{"compound": "Ga3B3N4P2", "space_group": "P3m1", "system": "at 4.5 GPa", "method": "rev-vdW-DF2", "relative volume change [%]": -7.835}
{"compound": "PbCdSSe", "space_group": "R3m, rhombohedral", "system": "at p = 2 GPa", "method": "GGA-PBEsol", "relative volume change [%]": -2.752}
{"compound": "CuBiF4", "space_group": "R-3m, rhombohedral", "system": "at p = 10 GPa", "method": "r²SCAN", "relative volume change [%]": -10.26}
{"compound": "ZrWMo4N6", "space_group": "P3m1, trigonal", "system": "at p = 4 GPa", "method": "GGA-PBEsol", "relative volume change [%]": -1.104}